DFT results

[r2SCAN] Zr64Cu36 glass (remark: a learned potential made the glass): harmonic lattice specific heat CV at 500 K = 0.302 J/(g K), harmonic lattice specific heat CV at 600 K = 0.303 J/(g K)